Calculated properties

| formula | symmetry | method | V/N [Å³/atom] |
|---|---|---|---|
| SrCaMgP2 | Cmc2_1 | PET-OMat-S (machine-learned potential) | 25.2 |
| RhPd | P-3m1 | GGA-PBEsol | 14.1 |